Q: What does r2SCAN give for Zr2MnOs3 (R-3m, rhombohedral)?
A: The Mn spin moment magnitude (with SOC) is 3.05 μ_B and the total spin magnetic moment with spin-orbit coupling is 2.47 μB per formula unit.